Computed values

r2SCAN gives Sc13Ni6In (R-3m) an Im ε_inter at ħω = 0.5 eV of 60, an Im ε_inter at ħω = 0.75 eV of 37, an Im ε_inter at ħω = 1 eV of 35, an Im ε_inter at ħω = 1.25 eV of 30, an Im ε_inter at ħω = 1.5 eV of 26 and an Im ε_inter at ħω = 2 eV of 21.

r2SCAN predicts that Ti2Co2Ag (P4/mbm) has an Im ε_inter at ħω = 3 eV of 23 and an Im ε_inter at ħω = 5 eV of 6.7.

r2SCAN gives MgNiSi2 (P2_1/m) an Im ε_inter at ħω = 3 eV of 19 and an Im ε_inter at ħω = 5 eV of 9.5.

r2SCAN gives Mn3Ir (P4/mmm) an Im ε_inter at ħω = 0.5 eV of 41, an Im ε_inter at ħω = 0.75 eV of 28, an Im ε_inter at ħω = 1 eV of 25, an Im ε_inter at ħω = 1.25 eV of 19, an Im ε_inter at ħω = 1.5 eV of 19 and an Im ε_inter at ħω = 2 eV of 27.

r²SCAN+U gives Sr3AlV2O9 (P-3m1) an Im ε_inter at ħω = 3 eV of 5.4 and an Im ε_inter at ħω = 5 eV of 3.4.

r2SCAN predicts that YPt2In (P21/m) has an Im ε_inter at ħω = 0.5 eV of 52, an Im ε_inter at ħω = 0.75 eV of 49, an Im ε_inter at ħω = 1 eV of 41, an Im ε_inter at ħω = 1.25 eV of 31, an Im ε_inter at ħω = 1.5 eV of 24 and an Im ε_inter at ħω = 2 eV of 19.

r2SCAN predicts that Y2Ag2In3 (C2/m) has an Im ε_inter at ħω = 3 eV of 12 and an Im ε_inter at ħω = 5 eV of 6.5.

r2SCAN predicts that LaRu2Zn3 (P6/mmm) has an Im ε_inter at ħω = 3 eV of 11 and an Im ε_inter at ħω = 5 eV of 5.3.

r2SCAN predicts that TiPdAuGa (F-43m) has an Im ε_inter at ħω = 3 eV of 16 and an Im ε_inter at ħω = 5 eV of 9.2.

r2SCAN predicts that Y2AuSi2 (P4/mbm) has an Im ε_inter at ħω = 3 eV of 14 and an Im ε_inter at ħω = 5 eV of 7.6.

r2SCAN gives Ni2TiIn (P4/mmm) an Im ε_inter at ħω = 3 eV of 20 and an Im ε_inter at ħω = 5 eV of 9.9.

r²SCAN+rVV10 predicts that CaBi (P63/mmc) has an Im ε_inter at ħω = 0.5 eV of 0.40, an Im ε_inter at ħω = 0.75 eV of 0.05, an Im ε_inter at ħω = 1 eV of 0.10, an Im ε_inter at ħω = 1.25 eV of 0.13, an Im ε_inter at ħω = 1.5 eV of 0.16 and an Im ε_inter at ħω = 2 eV of 0.51.

r²SCAN+rVV10 gives SnTeSe (Pnma) an Im ε_inter at ħω = 0.5 eV of 26, an Im ε_inter at ħω = 0.75 eV of 15, an Im ε_inter at ħω = 1 eV of 22, an Im ε_inter at ħω = 1.25 eV of 28, an Im ε_inter at ħω = 1.5 eV of 21 and an Im ε_inter at ħω = 2 eV of 14.

r2SCAN predicts that Co2Ge (P4/nmm) has an Im ε_inter at ħω = 0.5 eV of 62, an Im ε_inter at ħω = 0.75 eV of 68, an Im ε_inter at ħω = 1 eV of 43, an Im ε_inter at ħω = 1.25 eV of 31, an Im ε_inter at ħω = 1.5 eV of 25 and an Im ε_inter at ħω = 2 eV of 20.

r2SCAN gives Sr2Pd4AuAs3 (P-4m2) an Im ε_inter at ħω = 3 eV of 7.2 and an Im ε_inter at ħω = 5 eV of 6.2.

r2SCAN predicts that YRhIrIn (F-43m) has an Im ε_inter at ħω = 3 eV of 12 and an Im ε_inter at ħω = 5 eV of 8.5.

r2SCAN gives In5SnBi (P4/mmm) an Im ε_inter at ħω = 3 eV of 8.1 and an Im ε_inter at ħω = 5 eV of 2.0.

r2SCAN gives Ta10Ga6C (P-31m) an Im ε_inter at ħω = 3 eV of 16 and an Im ε_inter at ħω = 5 eV of 11.

r2SCAN predicts that Mg2Pd2Ga3 (C2/m) has an Im ε_inter at ħω = 3 eV of 11 and an Im ε_inter at ħω = 5 eV of 5.5.

r2SCAN gives Hf6NbBi2 (P-62m) an Im ε_inter at ħω = 0.5 eV of 62, an Im ε_inter at ħω = 0.75 eV of 48, an Im ε_inter at ħω = 1 eV of 41, an Im ε_inter at ħω = 1.25 eV of 32, an Im ε_inter at ħω = 1.5 eV of 23 and an Im ε_inter at ħω = 2 eV of 25.

r2SCAN gives ZrV2B4 (Immm) an Im ε_inter at ħω = 3 eV of 15 and an Im ε_inter at ħω = 5 eV of 11.

r2SCAN gives SrMg (Pm-3m) an Im ε_inter at ħω = 3 eV of 4.6 and an Im ε_inter at ħω = 5 eV of 1.3.

r2SCAN predicts that Zn2Ga4Sn (C2/m) has an Im ε_inter at ħω = 0.5 eV of 222, an Im ε_inter at ħω = 0.75 eV of 135, an Im ε_inter at ħω = 1 eV of 95, an Im ε_inter at ħω = 1.25 eV of 71, an Im ε_inter at ħω = 1.5 eV of 58 and an Im ε_inter at ħω = 2 eV of 31.

r2SCAN gives VCrRh2 (P4/mmm) an Im ε_inter at ħω = 3 eV of 21 and an Im ε_inter at ħω = 5 eV of 9.5.

r2SCAN gives Nb4GeB2As (P-6m2) an Im ε_inter at ħω = 3 eV of 16 and an Im ε_inter at ħω = 5 eV of 14.

r2SCAN predicts that La2Mg2Rh4B (I4/mmm) has an Im ε_inter at ħω = 0.5 eV of 46, an Im ε_inter at ħω = 0.75 eV of 34, an Im ε_inter at ħω = 1 eV of 25, an Im ε_inter at ħω = 1.25 eV of 22, an Im ε_inter at ħω = 1.5 eV of 19 and an Im ε_inter at ħω = 2 eV of 21.

r2SCAN gives CaCe3P4 (Cmmm) an Im ε_inter at ħω = 3 eV of 9.5 and an Im ε_inter at ħω = 5 eV of 8.4.

r²SCAN+rVV10 gives La2BiSe (R-3m) an Im ε_inter at ħω = 3 eV of 9.3 and an Im ε_inter at ħω = 5 eV of 8.3.

r2SCAN gives LaMgSi (C2/m) an Im ε_inter at ħω = 0.5 eV of 39, an Im ε_inter at ħω = 0.75 eV of 30, an Im ε_inter at ħω = 1 eV of 25, an Im ε_inter at ħω = 1.25 eV of 24, an Im ε_inter at ħω = 1.5 eV of 21 and an Im ε_inter at ħω = 2 eV of 20.

r2SCAN predicts that Zr3Mo4 (I4/mmm) has an Im ε_inter at ħω = 0.5 eV of 92, an Im ε_inter at ħω = 0.75 eV of 56, an Im ε_inter at ħω = 1 eV of 39, an Im ε_inter at ħω = 1.25 eV of 32, an Im ε_inter at ħω = 1.5 eV of 32 and an Im ε_inter at ħω = 2 eV of 33.

r2SCAN predicts that Ti5As2S (Pbam) has an Im ε_inter at ħω = 3 eV of 11 and an Im ε_inter at ħω = 5 eV of 8.5.

r2SCAN predicts that Ba2Sr2Ga3 (C2/m) has an Im ε_inter at ħω = 3 eV of 6.2 and an Im ε_inter at ħω = 5 eV of 3.5.